Simulation summary

suspended 6-cation-layer-thick TiO2 membrane cut parallel to the (101) plane of anatase (I41/amd), 1 Y_Ti and 1 H_i in a bare 2×1 cell of 39 Å², dopants in the first subsurface cation layer
functional: LDA on r2SCAN+rVV10 geometries
remark: not checked against measurements
solution energy (taking up bixbyite Y2O3 and H2O and giving off rutile TiO2): 0.296 eV per Y
ΔE_vac(doped) − ΔE_vac(undoped) with ΔE_vac taken as dopant-side face minus far face: -0.20 eV

a free-standing (-111) film of 6 cation layers cut from monoclinic (P21/c) Hf0.5Zr0.5O2, Hf and Zr in alternate planes, bare, doped with 1 Y for Hf and 1 interstitial H per 44 Å² cell, dopants in the second cation layer
functional: r2SCAN+rVV10
remark: not checked against measurements
E_sol relative to bixbyite Y2O3 and H2O (taken up) and monoclinic HfO2 (given off): 0.023 eV per Y
ΔE_vac(doped) − ΔE_vac(undoped) with ΔE_vac taken as dopant-side face minus far face: 0.08 eV